Calculated properties

Formula  System  Functional  Remark  Result
a-In–Ga–Zn–O with cation ratio In:Ga:Zn = 10:1:1  In atom (neighbours O at 2.04, 2.07, 2.11 and 2.14 Å; nearest metal Ga at 3.26 Å; 2.46 Å from the defect) at an O vacancy (charge +1; the missing O was bonded to 3 In and 1 Ga; nearest metals Ga at 1.9 Å, In at 2.3 Å, In at 2.5 Å, In at 2.8 Å and In at 3.5 Å)  LAK on r2SCAN geometries  a learned potential made the glass; this form is never the stable one in HSE06  s-orbital spin population in the atom's PAW sphere 0.003 electrons; np↑ − np↓ within the atomic PAW sphere 0.004 electrons; d-projected spin population within the atomic PAW sphere 0.005 electrons
amorphous In-Ga-Zn oxide (In:Ga:Zn = 1:4:1)  In atom (neighbours O at 2.07, 2.12, 2.15, 2.16 and 2.26 Å; nearest metal Zn at 3.14 Å; 6.0 Å from the defect) at an O vacancy holding one H (charge 0; as H on metal; the missing O was bonded to 1 In, 2 Ga and 1 Zn; nearest metals Ga at 1.8 Å, Zn at 2.1 Å, In at 2.3 Å, Ga at 2.5 Å and Ga at 3.5 Å)  r²SCAN  a learned potential made the glass; it may ionize in a larger cell; this form is never the stable one in HSE06  s-orbital spin population in the atom's PAW sphere 0.003 electrons; np↑ − np↓ within the atomic PAW sphere 0.000 electrons; d-projected spin population within the atomic PAW sphere 0.000 electrons
a-In–Ga–Zn–O with cation ratio In:Ga:Zn = 2:1:2  O atom (neighbours Ga at 1.87 Å (which has 4 O), Ga at 1.89 Å (4 O), Zn at 1.94 Å (4 O); 2.47 Å from the defect) at an O vacancy (charge +1; the missing O was bonded to 1 In, 1 Ga and 1 Zn; nearest metals Ga at 1.7 Å, Zn at 1.9 Å, In at 2.1 Å, Zn at 3.3 Å and In at 3.4 Å)  r²SCAN  a learned potential made the glass; this form is never the stable one in HSE06  s-orbital spin population in the atom's PAW sphere 0.007 electrons; np↑ − np↓ within the atomic PAW sphere 0.044 electrons
a-In–Ga–Zn–O with cation ratio In:Ga:Zn = 1:1:2  O atom (neighbours Ga at 1.87 Å (which has 4 O), Zn at 1.95 Å (4 O), Zn at 2.06 Å (4 O), Zn at 2.31 Å (4 O); 2.41 Å from the defect) at interstitial H (charge 0; as H on metal; nearest metals Zn at 1.7 Å, In at 2.2 Å, Zn at 2.4 Å, Zn at 2.6 Å and Zn at 3.2 Å)  HSE06 on r2SCAN geometries  a learned potential made the glass; the structure isn't a minimum in HSE06; this form is never the stable one in HSE06  s-orbital spin population in the atom's PAW sphere 0.006 electrons; np↑ − np↓ within the atomic PAW sphere 0.114 electrons
non-crystalline InGaZnO4 formed by cooling at 3 kelvin per picosecond  O atom (neighbours Ga at 1.99 Å (which has 5 O), Ga at 2.15 Å (6 O), In at 2.22 Å (6 O), In at 2.28 Å (5 O); 2.72 Å from the defect) at an O vacancy (charge +1; the missing O was bonded to 3 In and 1 Zn; nearest metals In at 2.1 Å, Zn at 2.2 Å, In at 2.6 Å, In at 3.1 Å and In at 3.3 Å)  HSE06 on r2SCAN geometries  a learned potential made the glass; it may ionize in a larger cell; this form is never the stable one in HSE06  s-orbital spin population in the atom's PAW sphere 0.007 electrons; np↑ − np↓ within the atomic PAW sphere 0.026 electrons
amorphous In-Ga oxide (In:Ga = 1:5)  O atom (neighbours Ga at 1.82 Å (which has 3 O), In at 2.11 Å (5 O), Ga at 2.21 Å (5 O); 2.68 Å from the defect) at an O vacancy (charge +1; the missing O was bonded to 4 Ga; nearest metals Ga at 1.9 Å, Ga at 2.1 Å, Ga at 2.4 Å, Ga at 2.4 Å and Ga at 3.2 Å)  HSE06 on r2SCAN geometries  a learned potential made the glass; this form is never the stable one in HSE06  s-orbital spin population in the atom's PAW sphere 0.008 electrons; np↑ − np↓ within the atomic PAW sphere 0.068 electrons
a-In–Ga–Zn–O with cation ratio In:Ga:Zn = 1:3:6  O atom (neighbours Zn at 1.99 Å (which has 4 O), In at 2.09 Å (5 O), Zn at 2.16 Å (4 O), Zn at 2.16 Å (5 O); 2.43 Å from the defect) at interstitial H (charge 0; as H on metal; nearest metals Zn at 1.7 Å, Zn at 1.7 Å, Ga at 2.5 Å, Zn at 2.9 Å and In at 3.4 Å)  LAK on r2SCAN geometries  a learned potential made the glass; the structure isn't a minimum in HSE06; this form is never the stable one in HSE06  s-orbital spin population in the atom's PAW sphere 0.005 electrons; np↑ − np↓ within the atomic PAW sphere 0.087 electrons
a-In–Ga–Zn–O with cation ratio In:Ga:Zn = 3:1:2  Zn atom (neighbours O at 1.95, 1.95 and 1.98 Å; H at 1.68 Å; nearest metal Ga at 3.15 Å; 1.68 Å from the defect) at interstitial H (charge 0; as H on metal; nearest metals Zn at 1.7 Å, Zn at 1.8 Å, Zn at 3.0 Å, In at 3.6 Å and In at 3.7 Å)  r²SCAN  a learned potential made the glass; the structure isn't a minimum in HSE06; this form is never the stable one in HSE06  s-orbital spin population in the atom's PAW sphere 0.004 electrons; np↑ − np↓ within the atomic PAW sphere 0.017 electrons; d-projected spin population within the atomic PAW sphere 0.039 electrons